We ran r2SCAN+rVV10 with HSE06 band edges on the S_i defect in In2SSe2 (space group #109) (in the growth that favours it most) and found that its formation energy with Fermi level at valence band top (charge +2) is 0.34 eV, its formation energy with Fermi level at valence band top (charge +1) is 0.72 eV, its formation energy with Fermi level at valence band top (charge 0) is 0.51 eV, its formation energy with Fermi level at valence band top (charge -1) is 2.62 eV and its formation energy with Fermi level at valence band top (charge -2) is 4.13 eV.
When the H_i defect in iron trigallide (space group #136) (in the growth that favours it most) is calculated with r2SCAN with HSE06 band edges (remark: further charges may be stable), the formation energy with Fermi level at valence band top (charge +1) is 0.41 eV, the formation energy with Fermi level at valence band top (charge 0) is 1.31 eV and the formation energy with Fermi level at valence band top (charge -1) is 2.04 eV.